DFT results

With HSE06, we obtain for Sr on In's site in InAl3P4 [P-43m] (an ordered alloy) (remark: not checked against measurements) a full width at half maximum of the emission band at room temperature for electron capture at charge 0 of 0.29 eV.